First-principles data

Crystal  Space group  System  Functional  Result
Cd$_{4}$Zn$_{11}$Co$_{2}$SnS$_{18}$  P3m1  -  r2SCAN  largest atomic moment 2.35 μB; magnetisation 0.00 T; lead of parallel spins over the best other order -81 meV per magnetic atom
yttrium cobalt silicide (Y$_{4}$CoSi$_{2}$)  Pm  -  r2SCAN  formation energy -0.59 eV per atom
beryllium nickel oxide (Be$_{4}$NiO$_{5}$)  Pmn2$_{1}$  -  r2SCAN  calculated band gap 1.73 eV
Cs$_{3}$RbCaCr$_{3}$I$_{12}$  R$\bar{3}$  -  r2SCAN+rVV10  formation energy -1.24 eV per atom
rhodium tungsten oxide (Rh$_{2}$WO$_{6}$)  P4$_{2}$/mnm  -  B3LYP  formation energy -1.59 eV per atom
YCo4Ir  P-6m2  -  r2SCAN with spin-orbit coupling in second variation  orbital moment of the most magnetic atom in r2SCAN 0.120 μB
Sc3ZrN  P63/mmc  -  r2SCAN  volume 19.1 Å³ per atom
nickel tantalum silicide (Ni$_{2}$TaSi)  Cmcm  -  r2SCAN  magnetic moment 0.00 μB per atom
aluminum rhodium selenide (Al$_{2}$RhSe$_{5}$)  C2/m  -  r2SCAN  volume 22.2 Å³ per atom
strontium cobalt palladium oxide (Sr$_{2}$CoPdO$_{4}$)  Pmn2$_{1}$  -  r2SCAN+U  density 5.95 g/cm³; energy above competing phases 27 meV/atom
C26H22O2N6S16  P-1  -  HSE06+D3  volume 13.2 Å³ per atom
LiBe$_{4}$BN$_{4}$  Pmmn  -  r2SCAN  density 2.72 g/cm³; energy above competing phases 188 meV/atom; cohesive energy 5.21 eV/atom
cesium iron phosphide (CsFe$_{2}$P$_{4}$)  Fddd  -  r2SCAN  formation energy -0.17 eV per atom
calcium iron vanadium oxide (CaFeVO$_{5}$)  C2/c  -  HSE06  mean altermagnetic splitting in HSE06 0.029 eV
BaMnTaN3  Cc  -  r2SCAN  largest atomic moment 3.73 μB; magnetisation 0.00 T; lead of parallel spins over the best other order -107 meV per magnetic atom
Zr$_{2}$Sb$_{2}$O$_{7}$  C2/c  -  r2SCAN  formation energy -2.58 eV per atom
molybdenum germanide (Mo$_{3}$Ge$_{2}$)  P$\bar{1}$  -  r2SCAN  density 9.52 g/cm³; energy above competing phases 86 meV/atom; cohesive energy 5.00 eV/atom; states at Fermi level 0.53 per eV per atom
In2O  Pn-3m  -  r2SCAN  formation energy -0.40 eV per atom
magnesium titanium oxide (MgTi$_{3}$O$_{6}$)  R3  -  r2SCAN  formation energy -3.19 eV per atom
scandium magnesium silicide (ScMg$_{2}$Si$_{2}$)  P4$_{2}$/mnm  -  r2SCAN  formation energy -0.34 eV per atom
LaBiSbO6  P21/c  -  r2SCAN+rVV10  density 7.09 g/cm³; energy above competing phases 28 meV/atom; cohesive energy 5.09 eV/atom
Ca$_{6}$As$_{2}$S$_{3}$  C2/m  -  r2SCAN+rVV10  formation energy -1.87 eV per atom
SrZnS2  Pmn21  -  r2SCAN  density 3.82 g/cm³; energy above competing phases 40 meV/atom; cohesive energy 3.98 eV/atom
ZrAsSe  Immm  start: HSE06  G₀W₀@HSE06 with spin-orbit coupling  margin of the class by G0W0 0.48 eV; inversion energy by G0W0 (negative if inverted) -0.48 eV; lasting inversion energy by G0W0 -0.48 eV
Sc-Mn-Ni compound ScMnNi$_{4}$  F$\bar{4}$3m  -  r2SCAN  largest atomic moment 4.04 μB; magnetisation 0.86 T; size of the spin polarisation at Fermi level 71 %; lead of parallel spins over the best other order 31 meV per magnetic atom
Y9Fe4Ni2  P-1  (001) surface  r2SCAN  work function 3.12 eV
Zr-Ir-Pt compound Zr$_{2}$Ir$_{3}$Pt$_{3}$  P6$_{3}$/mmc  -  r2SCAN  energy given off on taking up N2 1.51 eV per molecule; mass that the first step takes up as N2 1.4 %
lithium hafnium titanium sulfide (Li$_{4}$Hf$_{2}$TiS$_{6}$)  P2$_{1}$/m  spin-paired calculation  r2SCAN  formation energy -1.53 eV per atom
Ni-In-Bi compound Ni$_{3}$In$_{2}$Bi$_{5}$  P2$_{1}$/m  -  r2SCAN+rVV10  formation energy -0.02 eV per atom
Ta3Sn  Pm-3n  -  r2SCAN  magnetic moment 0.00 μB per atom
zirconium platinum antimonide (Zr$_{3}$Pt$_{4}$Sb$_{4}$)  I$\bar{4}$2m  -  r2SCAN  volume 23.2 Å³ per atom
lanthanum manganese fluoride (LaMnF$_{6}$)  P2$_{1}$/c  -  r2SCAN+U  density 4.65 g/cm³; energy above competing phases 37 meV/atom